DFT results

We ran DD-RSH-CAM on lithium on a lattice site in diamond cubic Si and found that its distance from the Li atom to its nearest neighbour, Si (charge +1) is 2.47 Å, its displacement of the Li atom from the lattice site (charge +1) is 0.27 Å, its distance from the Li atom to its nearest neighbour, Si (charge 0) is 2.41 Å, its displacement of the Li atom from the lattice site (charge 0) is 0.34 Å, its distance from the Li atom to its nearest neighbour, Si (charge -1) is 2.41 Å and its displacement of the Li atom from the lattice site (charge -1) is 0.34 Å.
When the gas-phase dissociative ionization e⁻ + SnMe2(iPr) → SnMe(iPr)⁺ + CH3 + 2 e⁻ is calculated with r2SCAN-D4//ωB97X-D3(BJ) (remark: not checked against measurements), the thermochemical threshold energy at 0 K is 8.80 eV.
We ran r2SCAN+rVV10 on Br-adsorbed Cu(110) (θ = 5.6 Br/nm², initially adsorbate-free surface) (0.72 nm² cell) and found that its number of broken back bonds in the cell is 0.0.
We ran LC-ωPBE-D3(BJ)/SMD//B3LYP-D4 with no outer waters on the aqueous conversion of [Mn(HO2)2(H2O2)(OH)(H2O)2] (octahedral, quintet, ligand bound by 2 O and 1 OH, protonated at O ×3 and coordinated O) to [Mn(HO2)3(H2O)2] (square pyramidal, quintet, ligand bound by 3 O, protonated at O ×3) (balanced by liquid water; ligand, in any protonation state: peroxide) (remark: not checked against measurements) and found that its standard Gibbs energy change at 25 °C is -10.0 kJ/mol.
We ran RPBE//rev-vdW-DF2 on the reaction Al(CH3CH(CH2)CH3)2Cl* → Al(CH3CH(CH2)CH3)Cl* + CH3CH(CH2)CH3* on Al/Ir-terminated IrAl(110) and found that its energy of the transition state relative to the gas-phase reactant is 0.22 eV.
When an O atom (bonded to 1 In, 1 Ga and 2 Zn; 2.71 Å from the defect) at an O vacancy (charge +2; the missing O was bonded to 1 In and 2 Zn; nearest metals In at 2.1 Å, Zn at 2.3 Å, Zn at 3.0 Å, Ga at 3.3 Å and Zn at 3.4 Å) in amorphous oxide with a metal composition of In:Ga:Zn = 1:3:6 is calculated with DFT (r2SCAN) (remark: such values missed their lab check; a learned potential made the glass; the sign means little, as η is near 1), the quadrupole coupling C_Q of ¹⁷O is -2.20 MHz and the field-gradient asymmetry η is 0.94.
When NaAuIn2 (Cmcm) (r2SCAN structure, axes a < c < b) is calculated with r2SCAN+SOC + Boltzmann transport with a constant relaxation time (remark: the same calculation in r2SCAN missed its lab check on Hall coefficients for a constant mean free path; the mean Hall coefficient's sign depends on the scattering that is assumed), the ordinary weak-field Hall coefficient at 295 K (negative if electron-like) (field along a) is -2.11 ×10⁻¹⁰ m³/C, the ordinary weak-field Hall coefficient at 295 K (negative if electron-like) (field along b) is 0.329 ×10⁻¹⁰ m³/C, the ordinary weak-field Hall coefficient at 295 K (negative if electron-like) (field along c) is 1.69 ×10⁻¹⁰ m³/C and the ordinary weak-field Hall coefficient at 295 K (negative if electron-like) (averaged over directions) is -0.028 ×10⁻¹⁰ m³/C.
We ran PBE0-D3(BJ)/SMD//B3LYP-D4 on the aqueous cleavage of the Si-Si bond of SiH-Si across the dimer of a nine-atom cage cut from Si(100) and capped with H (a cluster model of silicon) by HF (3 further explicit waters, etchant at 1 mol/L, direct path with no adduct) (remark: this method missed its lab check; the change with temperature is unreliable; rough, as its top isn't a saddle) and found that its log10 of the Eyring rate per bond in s⁻¹ (80 °C, 1 mol/L of etchant) is -3.7.
When Zr on La's site in hexagonal La2O3 (P-3m1) (net spin 1 μB at charge 0 and 0 μB at charge -1) is calculated with DFT (r2SCAN) (remark: this method missed its lab check), the transition level above valence band (0/-1) is 4.03 eV and the transition level below conduction band (0/-1) is 0.19 eV.
When a substrate-free SnO2 film (tetragonal rutile, P42/mnm) with (100) orientation and 10 layers of cations (bare) is calculated with r2SCAN+rVV10 (remark: not checked against measurements), the surface energy (mean of both faces) is 1.68 J/m², the energy relative to the bulk rutile (P42/mnm) phase is 319.3 meV per cation and the magnitude of the difference between its faces' vacuum levels is 0.01 eV.
When the gas-phase dissociation As(SH) → As + SH is calculated with ωB97M-V//ωB97X-D3(BJ) (remark: not checked against measurements), the bond dissociation energy at 0 K is 2.50 eV.
We ran r2SCAN ΔSCF on an Al atom (bonded to 5 O at 1.77 to 1.97 Å; 5.0 Å into the amorphous Al2O3 from the electrode's outer plane) in a stack of amorphous Al2O3 between Mo(110) electrodes with 6.2 more O per nm² (remark: atoms' shifts narrowly missed their lab check; one small model of the interface; the stack has a lower, rebuilt form; the oxide's binding energies are probably too high) and found that its core-level Al 2p binding energy (from the Fermi level, calibrated to one measured line) is 75.81 eV.